Simulation summary

Q: What does PET-OMat-S (machine-learned potential) give for NiSbSe4 (P2/m) (remark: doubtful: it relaxed to a cell whose proportions differ from the given one's by over 8%)?
A: The softest optical mode frequency at q = 0 (negative if unstable) is 69.84 cm^-1.

Task: estimate the SevenNet-0 (machine-learned potential) result for ordered CaCd0.5Zn0.5O2 (P4/mmm).
Answer: softest optical mode frequency at q = 0 (negative if unstable) -165.0 cm^-1

Task: estimate the MACE-MPA-0+D3(BJ) (machine-learned potential) result for SnSi4C5 (R3m).
Answer: softest optical mode frequency at q = 0 (negative if unstable) 91.31 cm^-1

Task: estimate the LDA result for pyrite-type magnesium dioxide (-0.5% biaxial strain in the (110) plane).
Answer: softest optical mode frequency at q = 0 (negative if unstable) 218.9 cm^-1, relative permittivity ε_r (electronic contribution, averaged over directions) 3.013 and direction-averaged n(0) 1.736

Task: estimate the PET-OMat-S (machine-learned potential) result for CrYAsS (P4/nmm) (remark: doubtful: it relaxed to a cell whose proportions differ from the given one's by over 8%).
Answer: softest optical mode frequency at q = 0 (negative if unstable) 40.54 cm^-1

Task: estimate the r2SCAN result for SiO2 (silicon(IV) oxide) (Imma) (-0.8% biaxial strain in the (100) plane).
Answer: softest optical mode frequency at q = 0 (negative if unstable) -80.53 cm^-1

Task: estimate the PBE+D3(BJ) result for Li2ClF (P4/mmm) (-1.5% uniaxial strain along [100]) (remark: doubtful).
Answer: softest optical mode frequency at q = 0 (negative if unstable) -214.5 cm^-1

Q: What does MACE-MPA-0+D3(BJ) (machine-learned potential) give for Ga2TeSe (P-3m1)?
A: The softest optical mode frequency at q = 0 (negative if unstable) is 22.77 cm^-1.

Experiment gives BaZrO3 (Pm-3m) an electronic permittivity of 4.
Task: estimate the PBE result for cubic perovskite barium zirconium oxide.
Answer: softest optical mode frequency at q = 0 (negative if unstable) 84.70 cm^-1, relative permittivity ε_r (electronic contribution, averaged over directions) 4.869, direction-averaged n(0) 2.207 and optical anisotropy Δn (n_e − n_o) 0.000

Q: What does MACE-MPA-0 (machine-learned potential) give for MoV3Ti2N6 (P3m1)?
A: The softest optical mode frequency at q = 0 (negative if unstable) is -50.43 cm^-1.

Task: estimate the PET-MAD-S 1.6 (machine-learned potential) result for ordered CdSe0.5Te0.5 (P3m1) (+3% biaxial strain in the (0001) plane, other dimensions held).
Answer: softest optical mode frequency at q = 0 (negative if unstable) 35.58 cm^-1

Q: What does PBEsol give for RuTiLa2O6 (P4/mmm)?
A: The softest optical mode frequency at q = 0 (negative if unstable) is -208.2 cm^-1.

Task: estimate the RPBE result for NaTlI2 (P4/mmm).
Answer: softest optical mode frequency at q = 0 (negative if unstable) -33.38 cm^-1

Q: What does PBE give for Hf3SrBa2O9 (P4/mmm)?
A: The softest optical mode frequency at q = 0 (negative if unstable) is 11.39 cm^-1.

Task: estimate the PBE result for Al2PSb (R3m).
Answer: softest optical mode frequency at q = 0 (negative if unstable) 74.54 cm^-1

Q: What does PBEsol give for ScInAl2O6 (P-3m1) (at 3 GPa)?
A: The softest optical mode frequency at q = 0 (negative if unstable) is 111.1 cm^-1 and the relative permittivity ε_r (electronic contribution, averaged over directions) is 4.005.